At the hybrid DFT (HSE06) level, V$_\text{O}$–Si$_\text{Hf}$ in monoclinic HfO$_2$ (space group P2$_1$/c) (O site type: 3 × Hf at mean 2.08 Å, spin polarization 0 μB at q = -2 and 1 μB at q = -3, metastable minimum used for q = -3) (remark: it has rearranged away from the named sites; one charge is never the lowest (negative U); the host also self-traps holes; such energies were too low in their lab check) shows a classical (Franck-Condon) emission energy for radiative hole capture at charge -3 of 4.37 eV.

According to DFT (r2SCAN), an O atom (bonded to 2 In and 2 Zn; 3.44 Å from the defect) at an O vacancy (charge 0; the missing O was bonded to 2 In and 2 Zn; nearest metals In at 1.5 Å, Zn at 1.8 Å, Zn at 2.2 Å, Ga at 3.0 Å and In at 3.1 Å) in amorphous oxide with a metal composition of In:Ga:Zn = 1:1:4 (remark: not checked against measurements; a learned potential made the glass; with the core hole its sign may differ) has an initial-state ΔBE(O 1s) vs. the O mean in the defect-free film of -0.37 eV and an initial-state chemical shift of the O 1s XPS binding energy from the same atom's defect-free value of -0.03 eV.

According to r2SCAN ΔSCF on r2SCAN+rVV10 geometries, an O atom (in HO2; bonded to H and O, and to Zn of the surface; donating an H bond to O) of the adsorbed product of the step OH* + H2O2 → OOH* + H2O on hydroxylated (0001) surface of wurtzite ZnO with 5.6 bridging OH groups per nm² (adsorbed at a surface density of 0.92 × 10¹⁴ per cm²) (remark: the slab has an unscreened polarization field; the slab's own field lowers the top's lines by roughly 0.2 eV against the substrate's; the product may have lower forms; less sure, as electrons probably drifted into a level that the hole pulls down) has a BE(O 1s) relative to E$_{vac}$ of the surface prior to adsorption (single-line experimental calibration) of 535.67 eV and a binding energy offset of the oxygen 1s photoemission peak from the substrate's own peak of 2.39 eV.

At the RPBE ΔSCF on r2SCAN+rVV10 geometries level, a surface Ir atom (bonded to 9 Ir, and to Cl of the adsorbate; 1.2 Å below the adsorbate-free surface's top heavy atom; one of 3 alike) beside reacted WOCl4 (split into Cl3OW (on Ir and O) and Cl (on Ir)) on Ir(111) surface with a 1/4 ML (2×2) oxygen overlayer in fcc hollow sites (adsorbed at a surface density of 0.98 × 10¹⁴ per cm²) (remark: its lab check passed, but had no case like this; other products may be lower) shows a binding energy of the Ir 4f7/2 photoemission line (zero at the Fermi level, calibrated using one measured line) of 60.57 eV and a binding energy offset of the iridium 4f7/2 photoemission peak from the substrate's own peak of -0.24 eV.

At the ωB97M-V//ωB97X-D3(BJ) level, the gas-phase dissociation Sc(NH2)(OiPr)2⁻ → Sc(NH2)(OiPr)⁻ + OiPr (remark: not checked against measurements) shows a dissociation energy D_0 of 4.55 eV.

According to ωB97M-V/SMD//B3LYP-D4, the B-O bond-breaking step in the etching of borosilicate glass by aqueous F⁻ (cluster model B(OH)$_2$-OSi(OH)$_3$) (associative attack at 1 molar etchant, with 6 more water molecules included explicitly) (remark: this method missed its lab check; the change with temperature is unreliable) has an effective activation Gibbs energy at 80 °C (maximum rise above the lowest preceding minimum, reactants included) of 58.1 kJ mol⁻¹ and a log10 k (Eyring, per bond, k in s⁻¹, 80 °C, 1 M etchant) of 4.3.

According to binary-encounter-Bethe (BEB) theory on Hartree-Fock orbitals with an ωB97M-V threshold, gaseous LiBr (name: lithium bromide) (remark: this method missed its lab check) has a maximum total electron ionization cross section σ$_{max}$ of 7.51 Å².

According to hybrid DFT (HSE06), V$_\text{N}$–Fe$_\text{Ga}$ in GaN (charge-state-specific ground-state geometry) (remark: not checked against measurements) has an Ω$_{rel}$ at q = 0 of -1.7 Å³, a rate of change of formation energy with (001) in-plane biaxial tensile strain at charge 0 of 12 meV/% and a formation energy change per unit tensile strain under [100] uniaxial stress, defect charge 0 of 4 meV/%.

According to DFT (r2SCAN), an In atom (bonded to 4 O and 1 H; to 5 O without the defect; 2.08 Å from the defect) at an O vacancy holding one H (charge +1; as H on metal; the missing O was bonded to 4 In; nearest metals In at 2.2 Å, In at 2.3 Å, In at 2.3 Å, In at 2.6 Å and In at 3.9 Å) in amorphous In2O3 (remark: such values missed their lab check, which had only other elements; a learned potential made the glass) has a ¹¹⁵In quadrupolar coupling constant C_Q of -248 MHz and an EFG asymmetry parameter η of 0.41.

At the r2SCAN with HSE06 band edges level, an Au$_\text{Mg}$ center in orthorhombic ordered Mg$_{0.5}$Zn$_{0.5}$O (space group Pmc2$_1$) (atomically ordered alloy, growth limit most favourable to defect formation, gold and magnesium chemical potentials of 0 and -4.85 eV, respectively, measured from the elements) (remark: not converged with the cell's size; the host itself is unstable; the chemical potentials are unsure; not checked against measurements) shows a formation energy at the VBM for charge state +2 of 0.60 eV.

At the HSE06 ΔSCF on r2SCAN geometries level, an In atom (with a share of the trapped electrons; neighbours O at 2.23, 2.25, 2.28, 2.28 and 2.39 Å; nearest metal Ga at 2.65 Å; 2.62 Å from the defect) at interstitial H (charge -1; as a hydroxyl; nearest metals Ga at 2.4 Å, In at 2.5 Å, In at 2.6 Å, Ga at 2.9 Å and In at 3.1 Å) in amorphous In-Ga-Zn oxide (In:Ga:Zn = 3:1:1) (remark: not checked against measurements; a learned potential made the glass; it may ionize in a larger cell; metals trap two of the electrons, and in HSE06 such forms are almost never as stable as charge +1; includes a lasting rearrangement of the glass; without the cell's charged background, about 0.2 eV higher per unit of positive charge) shows a XPS chemical shift ΔE$_b$ of the In 3d level relative to its mean in the defect-free film of -0.51 eV.

At the DFT (PBEsol) level, diffusion of the pair of substitutional Mn and a vacancy on Si sites along the (114)[1-10] symmetric tilt grain boundary in C11b MoSi2 (remark: not checked against measurements) shows an activation energy for migration along [1$\bar{1}$0] of 2.15 eV.

At the HSE06 on r2SCAN geometries level, an O atom (bonded to 1 Ga and 2 Zn; 3.66 Å from the defect) at interstitial H (charge -1; as a hydroxyl; nearest metals Zn at 2.5 Å, Ga at 2.5 Å, Zn at 2.6 Å, Ga at 2.7 Å and Zn at 2.8 Å) in amorphous In-Ga-Zn oxide (In:Ga:Zn = 1:1:2) (remark: such values missed their lab check; a learned potential made the glass; metals trap two of the electrons, and in HSE06 such forms are almost never as stable as charge +1; includes a lasting rearrangement of the glass) shows a nuclear quadrupole coupling constant C_Q of ¹⁷O of 4.94 MHz.

According to ωB97M-V/SMD//B3LYP-D4 with 12 explicit outer waters, the aqueous half-reaction [TiF6]²⁻ + e⁻ ⇌ [TiF6]³⁻ (remark: the method's mean absolute error on like measurements is 0.19 V) has a standard reduction potential on the SHE scale of -0.64 V.

At the BEEF-vdW on rev-vdW-DF2 geometries level, an ordered monolayer of the carboxylic acid C9H18O2 (R-COOH → RCOO* + ½ H2, R = octyl) on bare Rh(111) (4.02 molecules per nm², 1 per cell) (remark: this kind of calculation missed its lab check; such changes were mostly too negative) shows a ΔWF upon coating of -1.22 eV.

At the optB88-vdW//rev-vdW-DF2 level, Ta(CH$_3$)$_3$Cl$_2$* → Ta(CH$_2$)(CH$_3$)$_2$Cl$_2$* + H* over Al-terminated Al$_3$Ta(110) in the presence of 3.6 CH$_3$CH(CH$_2$)CH$_3$ per nm² (periodic surface cell of 1.4 square nanometres) (remark: the same calculation in rev-vdW-DF2 missed its lab check on clean surfaces' barriers; the layer rearranges into a higher form than its reference, and a lower one may exist; it binds differently on the clean surface) shows a transition-state energy relative to that on the clean surface, both referenced to the gas phase of 0.93 eV.

According to r2SCAN+rVV10, the reaction O-Ni(acac)* + H2O → O-Ni(OH)* + Hacac (co-reactant's ligand exchange; following O-H* + Ni(acac)2 → O-Ni(acac)* + Hacac; the grafted Ni is bonded to one O and one OH of the surface) on SiO$_2$(101) surface (α-cristobalite) bearing 4.9 OH/nm² as single silanols (1.63 nm² simulation cell) (remark: the saddle may be that of another motion) has a d(Ni–O) at the TS (bond formed) of 1.98 Å, a TS bond distance H-O, shorter of the two bonds formed in the reaction of 0.97 Å, a distance between H and O at the transition state, the longer of two bonds the reaction forms of 1.31 Å, a R(O-H) in the transition-state geometry, shorter of the two bonds broken of 1.11 Å, a transition-state interatomic distance of the O–H bond broken in the reaction, larger of two values of 4.21 Å and a R(Ni-O) in the transition-state geometry, shorter of the two bonds broken of 1.99 Å.

According to a collision-limit estimate on CCSD(T)//PBE0-D3(BJ), the gas-phase reaction CoCp(CO)(NH3) → CoCp(NH3) + CO (remark: not checked against measurements; a ground state's spin is unsure; the program warned about an electronic state) has a common logarithm of an upper bound on the high-pressure-limit rate constant in s⁻¹ at 200 °C of 5.3, a common logarithm of an upper bound on the high-pressure-limit rate constant in s⁻¹ at 300 °C of 7.3 and a common logarithm of an upper bound on the high-pressure-limit rate constant in s⁻¹ at 400 °C of 8.8.

At the DFT (PBEsol) level, an SnS-type monolayer of SnS (at -4% biaxial strain, in a form that is relaxed from a start with the two planes slid opposite ways, and the metals close together between the chalcogens, on the polar form's lattice) (remark: not checked against measurements; the gap closes, so it's sensitive to the k-mesh; it has no polar well) shows an energy referenced to the polar state of 519.68 meV per 4-atom cell.

According to hybrid DFT (HSE06), an O vacancy with 2 N in place of 2 O beside it near the interface of amorphous Al$_2$O$_3$ on amorphous InGaZnO$_4$ (2.4 Å deep in a-InGaZnO$_4$, measured from interface 1) (remark: one site in one model; a nearby site is lower; a lower state of another sort isn't counted; a lower structure may be missing; involves a charge at which two N have bonded as N2 or its anion; the defect moves or rebonds away from this site; includes a wider rearrangement of the stack; not checked against measurements) has a passivation reaction energy, atom exchange with N$_2$ and O$_2$ molecules, negative for an exothermic reaction, with the Fermi level at mid-gap of amorphous InGaZnO$_4$ of 3.36 eV.

At the DFT (r2SCAN) level, SiC (space group F-43m) (in compression along [111], other stresses relaxed) shows a compressive true stress σ$_{true}$ at 0.8% compressive strain of 4.62 GPa, a compressive true stress σ$_{true}$ at 2% compressive strain of 11.8 GPa, a compressive true stress σ$_{true}$ at 4% compressive strain of 24.4 GPa, a compressive true stress σ$_{true}$ at 6% compressive strain of 37.6 GPa, a compressive true stress σ$_{true}$ at 8% compressive strain of 51.3 GPa and a compressive true stress σ$_{true}$ at 10% compressive strain of 65.4 GPa.

According to ωB97X-D3(BJ), gaseous SbMe2(OiPr) (name: isopropoxodimethylantimony) has a zero-point energy correction of 4.666 eV.

At the PBE0-D4//rev-vdW-DF2 level, solid Ga(C4H10NO)(tBu)2 (C4H10NO has SMILES CNCCC[O-]) (molecular crystal, space group Pbcn, 8 formula units per primitive cell) (remark: the same calculation in rev-vdW-DF2 missed its lab check on differences between like compounds) shows a static sublimation energy without vibrational contributions of 108.1 kJ mol⁻¹, an enthalpy of sublimation at 298 K, estimated as the static sublimation energy minus 2RT of 103.1 kJ mol⁻¹ and a D4 dispersion contribution to the static sublimation energy of 94.1 kJ mol⁻¹.

At the rev-vdW-DF2 level, the reaction AlH3(N(CH3)3)* → AlH3* + N(CH3)3* on Al/Sc-terminated Al3Sc(111) precovered with 2.5 acac per nm² (2.03 nm² cell, acac: acetylacetonate) (remark: the barrier may be too high, as the path starts above the reactants' lowest state) shows an Al–N distance in the transition state, breaking bond of 2.78 Å, a modulus of the imaginary harmonic frequency of the transition structure on a rigid slab of 50 1/cm, a net QTAIM charge on the adsorbate in the transition state of -1.02 e and a ΔZPE‡ (forward) of -0.04 eV.